We ran RPBE on r2SCAN geometries on Ru at an Ti site in a-Ti35Al15N50 (unweighted average over sites) (remark: not checked against measurements; a learned potential made the glass; some hops don't start from their lowest state; sites were chosen for an easy hop of the host's atom) and found that its barrier to hop into a neighbouring Ti vacancy is 0.53 eV.
When Si at an Ti site in a-TiSi (unweighted average over sites) is calculated with PBEsol on r2SCAN geometries (remark: not checked against measurements; a learned potential made the glass; sites were chosen for an easy hop of the host's atom), the barrier to hop into a neighbouring Ti vacancy is 0.50 eV.
We ran PBEsol on r2SCAN geometries on In at an Ti site in a-Ti42C17N41 (unweighted average over sites) (remark: not checked against measurements; a learned potential made the glass; some hops end in hardly any well; sites were chosen for an easy hop of the host's atom) and found that its barrier to hop into a neighbouring Ti vacancy is 0.41 eV.
When Al at an Ti site in a-Ti42Si8N50 (unweighted average over sites) is calculated with RPBE on r2SCAN geometries (remark: not checked against measurements; a learned potential made the glass; sites were chosen for an easy hop of the host's atom), the barrier to hop into a neighbouring Ti vacancy is 0.65 eV.
When Rh on Ti's site in amorphous Ti42Si8N50 (mean over sites) is calculated with PBEsol on r2SCAN geometries (remark: not checked against measurements; a learned potential made the glass; some hops don't start from their lowest state; sites were chosen for an easy hop of the host's atom), the barrier to hop into a neighbouring Ti vacancy is 1.02 eV.
We ran RPBE on r2SCAN geometries on Ru on Ti's site in amorphous TiN (mean over sites) (remark: not checked against measurements; a learned potential made the glass; some hops don't start from their lowest state; the electronic state varies in some hops; sites were chosen for an easy hop of the host's atom) and found that its barrier to hop into a neighbouring Ti vacancy is 1.12 eV.
When Ag at an Ti site in a-Ti38B25N37 (unweighted average over sites) is calculated with DFT (r2SCAN) (remark: not checked against measurements; a learned potential made the glass; only 1 site gave a value; sites were chosen for an easy hop of the host's atom), the barrier to hop into a neighbouring Ti vacancy is 0.24 eV and the activation energy of the vacancy hop relative to Ti's own (barrier difference less binding) is -0.86 eV.
When Ir at an Ti site in a-TiB2 (unweighted average over sites) is calculated with RPBE on r2SCAN geometries (remark: not checked against measurements; a learned potential made the glass; sites were chosen for an easy hop of the host's atom), the barrier to hop into a neighbouring Ti vacancy is 1.29 eV.
We ran DFT (r2SCAN) on Sn on Ti's site in amorphous Ti42Si8N50 (mean over sites) (remark: not checked against measurements; a learned potential made the glass; sites were chosen for an easy hop of the host's atom) and found that its barrier to hop into a neighbouring Ti vacancy is 0.56 eV.
We ran PBEsol on r2SCAN geometries on Bi at an Ti site in a-Ti42C17N41 (unweighted average over sites) (remark: not checked against measurements; a learned potential made the glass; sites were chosen for an easy hop of the host's atom) and found that its barrier to hop into a neighbouring Ti vacancy is 0.67 eV.